Calculated properties

Calculations on the initial uptake of dichlorobis(cyclopentadienyl)hafnium after the inhibitor aniline (100 Pa; a layer with a one-molecule gap in each cell wherever it stays) on bare W(110) versus amorphous SiO2 with 4.1 OH per nm² (precursor at 10 Pa) with transition-state theory on r2SCAN+rVV10 (no better than guessing on published processes) (remark: this method missed its lab check on sticking probabilities; first steps on ideal surfaces, not a film's selectivity; one patch of a glass that a learned potential made; the limits are for a further step that takes 1 s or no time; the reference surface relaxed to a lower form; the slab has a lower form; this approach missed its lab check on selectivity; uptake on SiO2 may be too low; uptake on W(110) may be too high) yield a lower bound on the orders of magnitude by which uptake is faster on W(110) than on SiO2 at 150 °C of 0.0, a lower bound on the orders of magnitude by which uptake is faster on W(110) than on SiO2 at 350 °C of 1.5, an upper estimate of log10 of the uptake rate on W(110) relative to SiO2 at 150 °C of 2.0 and an upper estimate of log10 of the uptake rate on W(110) relative to SiO2 at 350 °C of 3.6.